| Compound | Space group | System | Method | Remark | Result | experiment |
|---|---|---|---|---|---|---|
| Nb2O10Zr3 | #12 | - | MACE-MPA-0 (machine-learned potential) | - | incompressibility 250 GPa | - |
| CaSrSn2O6 | Pmm2 | - | r2SCAN+rVV10 | doubtful | reciprocal of the direction-averaged inverse hole effective mass 1.458 mₑ | - |
| CoGa2Re3V2 | #160 | - | MACE-MPA-0 (machine-learned potential) | - | ΔHf -0.10 eV/atom | - |
| Ge3N8Si3 | #9 | - | PBE | - | lattice parameter a 8.085 Å; cell length b 13.94 Å; length of lattice vector c 5.818 Å; theoretical density 4.197 g cm⁻³; nearest-neighbor distance averaged over all atoms 1.780 Å; β (conventional cell) 90.11 ° | - |
| HfIn2O7Si | #8 | - | HSE06@PBE | - | theoretical minimum direct band gap 4.402 eV | - |
| Al2S4Zn | #227 | - | PBE | - | static k value 11.5 | - |
| Pb4SSeTe2 | #25 | - | PBE | - | reciprocal of the direction-averaged inverse hole effective mass 0.126 mₑ | - |
| NbO4Ti | #4 | - | PBE | - | average Ti-site bond length (7 nearest neighbors) 2.076 Å | - |
| CrGa4 | #12 | +2% (001) biaxial strain, out-of-plane dimension fixed | PBE | - | density of states within about 0.4 eV of the Fermi energy 0.500 states/eV per atom; maximum site-projected spin moment 2.645 μ_B; ΔE vs. the undeformed cell 5.015 meV/atom; mean in-plane stress (negative in compression) 2.438 GPa | - |
| Al9NbTa2 | #69 | uniaxial strain ∥ [001]: -0.8% | PBE | - | density of states within about 0.4 eV of the Fermi energy 0.179 states/eV per atom; ΔE vs. the undeformed cell 1.004 meV/atom; σ (uniaxial, tension positive) -2.445 GPa | - |
| Cu | #225 | - | PBEsol | - | incompressibility 170 GPa | bulk modulus 140 GPa (fcc) |
| GaInNSb | P3m1 | at 1.5 GPa | LDA | - | theoretical VBM–CBM gap 0.00 eV | - |
| Cl12Cs4SnTi | #123 | - | PBEsol | doubtful | reciprocal of the direction-averaged inverse hole effective mass 2.355 mₑ | - |
| C4GeSi4Sn | #44 | -3% biaxial strain parallel to (001) | PET-OMat-S (machine-learned potential) | - | ΔE vs. the undeformed cell 17.92 meV/atom; mean in-plane stress (negative in compression) -7.234 GPa | - |
| O2V | #139 | - | PBEsol | - | density of states within about 0.4 eV of the Fermi energy 0.521 states/eV per atom; DOS spin polarization near EF 42.11 %; maximum site-projected spin moment 0.959 μ_B | - |
| O3W | #129 | uniaxial strain ∥ [001]: +1.5% | PW91 | doubtful | conduction-band effective mass 0.24 mₑ | unstrained O3W (P21/c): electron mass 0.9 m_e (298 K, approximate value) |